Calculated properties

| Formula | Case | Functional | Remark | Initial-state component of the Ti 2p XPS chemical shift, referenced to titanium substituting for silicon in the 0 charge state [eV] |
|---|---|---|---|---|
| beta-Si3N4 | Ti_Si–Si_N, charge +1, on the N site with 3 Si at 1.73 Å, atom: Ti with 4 N at 1.86 to 2.50 Å and 1 Si at 2.43 Å, part of the defect | r2SCAN ΔSCF | such values missed their lab check, which had only other elements | -0.15 |